{"formula": "ZrSnTe", "sg": "I4/mmm, tetragonal", "xc": "r²SCAN", "calculated VBM–CBM gap [eV]": 0.0}
{"formula": "Cs4PoS", "sg": "P4/mmm", "xc": "r2SCAN shifted to the HSE06 gap + SOC", "refractive index in the long-wavelength limit": 1.97, "electronic contribution to the dielectric constant": 3.88, "index of refraction at 589 nm": 2.18, "optical birefringence (λ → ∞)": 0.029, "birefringence Δn at 589 nm": 0.090, "optical absorption edge at 1 μm⁻¹ (direct transitions only) [eV]": 2.24}
{"formula": "Sr2Ag3Ga", "sg": "Fmmm, orthorhombic", "xc": "r²SCAN", "volume [Å^3/atom]": 27}
{"formula": "RaMn(PO4)2", "sg": "C2/m, monoclinic", "xc": "r2SCAN+U", "electric field gradient Vzz at Ra [×10²¹ V/m²]": -25.1, "Ra-site field-gradient asymmetry parameter": 0.45, "electric field gradient Vzz at Mn [×10²¹ V/m²]": -1.99, "Mn-site field-gradient asymmetry parameter": 0.29, "abs(CQ) for Mn [MHz]": 15.9, "highest ν_NQR(Mn) [MHz]": 4.69}
{"formula": "SrLaIn4", "sg": "F-43m, cubic", "xc": "r²SCAN", "real part of the dielectric function at 633 nm": -4.7, "imaginary part of the relative permittivity at 633 nm": 17}
{"formula": "Cs5Nb2S4Cl9", "sg": "Immm, orthorhombic", "xc": "r2SCAN+rVV10", "mean Bader charge on cesium atoms [e]": 0.86, "mean Bader charge on niobium atoms [e]": 1.91, "mean Bader charge on sulfur atoms [e]": -0.39, "mean Bader charge on chlorine atoms [e]": -0.73}
{"formula": "MgHgS2", "sg": "R3m", "xc": "r2SCAN shifted to the HSE06 gap", "calculated energy difference ΔE (absorption onset minus band gap) [eV]": 0.03, "optical absorption edge at 10 μm⁻¹ (direct transitions only) [eV]": 2.79, "α at 589 nm (direct transitions only) [per μm]": 4.8, "ideal PCE at 0.5 μm absorber thickness (direct transitions only) [%]": 27.7}
{"formula": "Y2RhIrIn4", "sg": "Amm2, orthorhombic", "xc": "r²SCAN", "mean Y Bader volume [Å^3]": 16.5, "mean Rh Bader volume [Å^3]": 23.6, "mean Ir Bader volume [Å^3]": 26.6, "mean In Bader volume [Å^3]": 22.7}
{"formula": "Hf2MoCu", "sg": "Fm-3m, cubic", "xc": "r²SCAN", "wavelength at the reflectance minimum [nm]": 430, "reflectance at the dip [%]": 39}
{"formula": "Ba2BiAlS5", "sg": "Pnma", "xc": "r2SCAN+rVV10", "volume [Å^3/atom]": 27}
{"formula": "TaVMoO6", "sg": "P-31c", "xc": "HSE06", "calculated direct gap Eg^dir [eV]": 1.10}
{"formula": "BaPt2GaSn", "sg": "P4/nmm, tetragonal", "xc": "r²SCAN", "volume-normalized absorption cross section of a small nanosphere in water (400–700 nm) [μm²/μm³]": 26, "volume-normalized absorption cross section of a small nanosphere in water (700–1350 nm) [μm²/μm³]": 6.0}
{"formula": "NaMo2O2(PO4)(P2O7)", "sg": "P-1, triclinic", "xc": "HSE06", "calculated VBM–CBM gap [eV]": 3.3}
{"formula": "BaCuZn", "sg": "P-6m2, hexagonal", "xc": "r²SCAN", "intensity reflection coefficient at 450 nm [%]": 55, "intensity reflection coefficient at 550 nm [%]": 64, "intensity reflection coefficient at 633 nm [%]": 70, "intensity reflection coefficient at 650 nm [%]": 70}
{"formula": "LaRhAs", "sg": "P6_3/mmc, hexagonal", "xc": "r²SCAN", "density of states at the Fermi level [per eV per atom]": 0.97}
{"formula": "Mg2Pd5Sn", "sg": "Pbam", "xc": "r²SCAN", "density of states at the Fermi level [per eV per atom]": 0.20}
{"formula": "SrCaFeO4", "sg": "I4mm, tetragonal", "xc": "r2SCAN+U", "minimum iron–oxygen bond distance d_min [angstrom]": 1.90, "minimum calcium–oxygen bond distance d_min [angstrom]": 2.38, "minimum strontium–oxygen bond distance d_min [angstrom]": 2.38}
{"formula": "HfPt2Zn3", "sg": "P6/mmm, hexagonal", "xc": "r²SCAN", "real part of the dielectric function at 633 nm": -7.3, "imaginary part of the relative permittivity at 633 nm": 15}
{"formula": "Ca3C3Te", "sg": "P-6m2", "xc": "r²SCAN", "effective mass of electrons [m_e]": 1.10}
{"formula": "Ti5Al", "sg": "P-62m, hexagonal", "xc": "r²SCAN", "remark": "metallic, and in good metals electrons carry most of the heat", "B/G": 1.78, "longitudinal sound velocity [km/s]": 6.94, "S-wave velocity VS [km/s]": 3.94, "mean sound speed [km/s]": 4.38, "Debye temperature TD [K]": 508, "κph,min [W m⁻¹ K⁻¹]": 1.3}
{"formula": "Ba2AlV2F11", "sg": "P3_2, trigonal", "xc": "r2SCAN+U", "number of electrons in occupied 2p states per F atom": 5.7, "fluorine 2p band centre (filled states only, valence band top at zero) [eV]": -6.28}
{"formula": "Zr2Cr2Si2C", "sg": "C2/m", "xc": "r²SCAN", "remark": "With all its spins parallel, the crystal lies 70 meV per spin above this order in r2SCAN, which is far less than in the model. So its spins don't follow the model, and none of these values can be relied on", "average chromium spin moment with its induced spin polarisation included [μ_B]": 1.36}
{"formula": "URu4B4", "sg": "I4_1/acd, tetragonal", "xc": "r²SCAN", "lightness in the CIE L*a*b* color space": 80, "CIELAB a*": 0.00, "colour coordinate b*": 1, "C*": 1}
{"formula": "NiIr2Pt", "sg": "I-4m2", "xc": "r²SCAN", "ρλ along the worst axis [×10⁻¹⁶ Ω m²]": 15.8, "spin polarization P of the electric current [%]": -13}
{"formula": "GdRuGe", "sg": "Pnma, orthorhombic", "xc": "r²SCAN", "minimum ruthenium–germanium bond distance d_min [angstrom]": 2.51, "minimum gadolinium–ruthenium bond distance d_min [angstrom]": 2.95}
{"formula": "BaAuAl", "sg": "P4/nmm, tetragonal", "xc": "r²SCAN", "calculated energy gap including spin-orbit interaction [eV]": 0.00}
{"formula": "Ca7InN4", "sg": "Pbam, orthorhombic", "xc": "HSE06", "max. abs. magnetic moment per In atom (within atomic spheres) [μ_B]": 0.30}
{"formula": "YPd3As2", "sg": "P-3m1, trigonal", "xc": "r²SCAN", "number of electrons in occupied 4d states per Y atom": 2.1, "occupied Y 4d band center relative to the Fermi level [eV]": -3.01, "number of electrons in occupied 4d states per Pd atom": 9.2, "occupied Pd 4d band center relative to the Fermi level [eV]": -3.37, "number of electrons in occupied 4s states per As atom": 1.6, "occupied As 4s band center relative to the Fermi level [eV]": -11.89}
{"formula": "Ba2P2TeO9", "sg": "P-1", "xc": "r²SCAN", "second-order elastic constant C45 [GPa]": -3.6, "second-order elastic constant C46 [GPa]": 6.4, "second-order elastic constant C56 [GPa]": -1.5}
{"formula": "C12H9BrN2O", "sg": "P-1, triclinic", "xc": "HSE06", "calculated direct gap Eg^dir [eV]": 3.56, "calculated energy gap including spin-orbit interaction [eV]": 3.53}
{"formula": "AcHSe", "sg": "P6_3/mmc, hexagonal", "xc": "r2SCAN + SOC", "spin splitting of the valence band [meV]": 0.00, "VB spin-splitting coefficient α [eV Å]": 0.00, "magnitude of the conduction-band spin splitting [meV]": 0.00, "linear spin-splitting coefficient of the conduction band [eV Å]": 0.00}
{"formula": "Tl2CdMnCl6", "sg": "R-3", "xc": "r2SCAN+U+rVV10", "calculated VBM–CBM gap [eV]": 3.1}